Calculations on CaYF5 in P21/c, no. 14 with r²SCAN+U yield a density of 4.09 g/cm³.

Measurements on CuFe2O4 (inverse spinel) find a saturation magnetisation of 0.17 T. With r²SCAN+U, we obtain for CuFe2O4 in Imma a magnetisation of 0.00 T and a lead of parallel spins over the best other order of -185 meV per magnetic atom.

With DFT-r2SCAN, we obtain for SrMgPF in R-3m, no. 166 a volume of 21 Å³/atom.

Calculations on BaZnO2(01-12) in P3121, no. 152 with DFT-r2SCAN yield an ionization potential of 4.5 eV.

With DFT-r2SCAN, we obtain for HoMn12 in I-4m2 a shear modulus of 62 GPa and a Young's modulus of 142 GPa.

Calculations on RhGa3P2 in Cm, no. 8 with r²SCAN+rVV10 yield a magnetic moment of 0.0 μB/atom.

Calculations on Mg11Ni2Mn7Ge10O40 in R-3m, no. 166 with r²SCAN+U yield a bulk modulus of 178 GPa.

Calculations on Ba(O2)3(110) in C2/c, no. 15 with DFT-r2SCAN yield a surface energy of 0.2 J/m2.

Calculations on AlCrO3 in R-3 with r²SCAN+U yield a volume of 9 Å³/atom.

Calculations on SnSiF in P-1, no. 2 with r²SCAN+rVV10 yield a formation energy of -1.3 eV/atom.

Calculations on Fe6GaAl5 in Cmmm, no. 65 with PBEsol+DMFT at 600 K with a fixed double counting yield a magnetic ions' share of the states at the poorer edge of the gap by DMFT, taken as 0 if there is no gap or a wide band sets it of 0.00 % and a mean lasting moment of the Fe atoms by DMFT of 1.59 μB.

When MnF2 (P42/mnm) is measured, the formation enthalpy is -803 kJ/mol, or -2.77 eV/atom (298 K). Calculations on MnF2 in R-3m, no. 166 with r²SCAN+U yield a formation energy of -2.9 eV/atom.

Calculations on DyAl2PBr6 in P-1, no. 2 with r²SCAN+rVV10 yield a volume of 31 Å³/atom.

Calculations on Pd2HgPb(110) in Fm-3m, no. 225 with DFT-r2SCAN yield a work function of 4.4 eV.

Calculations on Zn11Sn3Ge4Sb2Te10 in I-4m2 with DFT-PBEsol yield a magnetic moment of 0.0 μB/atom.

With DFT-r2SCAN, we obtain for Cu4Ti3O8 in R-3m, no. 166 a mean voltage with Li down to 0.05 V of 0.97 V, a capacity for Li down to 0.05 V of 816 mAh/g and a change of volume with Li down to 0.05 V of 63 %.